* Heusler LuNi₂Sn: r²SCAN formation energy per atom -0.5 eV atom⁻¹
* HfTi₄Nb₂Ga₂ [I4/mmm]: r²SCAN formation energy per atom -0.2 eV atom⁻¹
* Ag₂VO₄ [P1̄]: r²SCAN formation energy per atom -1.3 eV atom⁻¹
* CsVF₃ [P6₃/mmc]: r²SCAN formation energy per atom -3.1 eV atom⁻¹
* Pr2Zn6Ge3 [P-62m]: r²SCAN formation energy per atom -0.5 eV atom⁻¹
* 3R-Ta₂CS₂: r²SCAN formation energy per atom -1.1 eV atom⁻¹
* La2Fe5Ge2 [R-3m]: r²SCAN formation energy per atom -0.1 eV atom⁻¹
* FeNbO₄ [C2/m]: r2SCAN+U formation energy per atom -2.5 eV atom⁻¹
* TlAg₃Se₂ [P3̄m1]: PBE formation energy per atom -0.2 eV atom⁻¹; vs expt.: TlAg3Se2 (phase not stated): formation enthalpy = -0.1961 eV/atom (298 K, EMF)
* Tl2Mn3Se4 [C2/m]: r²SCAN formation energy per atom -0.8 eV atom⁻¹
* Na₄TlI₅ [I4/m]: r2SCAN+rVV10 formation energy per atom -1.3 eV atom⁻¹
* ScNi4Au [F-43m]: r²SCAN formation energy per atom -0.4 eV atom⁻¹
* AgCuI2 [I-42d]: r2SCAN+rVV10 formation energy per atom -0.2 eV atom⁻¹
* Yb₂AsS [R3̄m]: r²SCAN formation energy per atom -2.0 eV atom⁻¹
* YCo3B2 [P6/mmm]: r²SCAN formation energy per atom -0.4 eV atom⁻¹
* CuMo₂O₇ [C2/c]: r²SCAN formation energy per atom -1.8 eV atom⁻¹
* MgTiSeCl₃ [P2₁/m]: r2SCAN+U+rVV10 formation energy per atom -1.8 eV atom⁻¹
* TlH₂SI [Pmma]: r2SCAN+rVV10 formation energy per atom -0.3 eV atom⁻¹
* Ba₂AlTaO₆ [Fm3̄m]: r²SCAN formation energy per atom -3.3 eV atom⁻¹
* LuAg₂In [Fm3̄m]: r²SCAN formation energy per atom -0.3 eV atom⁻¹
* MgZrAu₂ [Fm3̄m]: PBE formation energy per atom -0.6 eV atom⁻¹
* Pb₂MnTcO₆ [P6₃mc]: r2SCAN+rVV10 formation energy per atom -1.6 eV atom⁻¹
* orthorhombic BaCl₂: r²SCAN formation energy per atom -2.9 eV atom⁻¹; vs expt.: formation enthalpy = -860.1 kJ/mol (298.15 K)
* Ta₃Te₂Cl₅ [P1̄]: r2SCAN+rVV10 formation energy per atom -1.1 eV atom⁻¹
* SrBeF₄ [I4₁/a]: r²SCAN formation energy per atom -3.9 eV atom⁻¹
* CrSnF₈ [Cmmm]: r2SCAN+rVV10 formation energy per atom -2.7 eV atom⁻¹
* Rb₄RaAs₂ [Pnma]: r2SCAN+rVV10 formation energy per atom -0.6 eV atom⁻¹
* FeF2 [P-31m]: r2SCAN+U+rVV10 formation energy per atom -2.5 eV atom⁻¹; vs expt.: FeF2 (P42/mnm): formation enthalpy = -711.6 kJ/mol, or -2.458 eV/atom (298 K)
* Te₂Br₆ [C2/m]: rev-vdW-DF2 formation energy per atom -0.3 eV atom⁻¹
* BHS [Cc]: r²SCAN formation energy per atom -0.4 eV atom⁻¹
* Pb2FeSbO6 [Amm2]: r2SCAN+U formation energy per atom -1.5 eV atom⁻¹
* Fe₃Ru₂F₁₅ [P1̄]: r2SCAN+rVV10 formation energy per atom -2.3 eV atom⁻¹